[RPBE+D4] bulk diffusion of B in Rh (remark: the same calculation in r2SCAN missed its lab check): relative energy of substitutional B, referenced to the most stable B state there = 1.76 eV, relative stability of the B interstitial (energy above the lowest-energy B state there) = 0.00 eV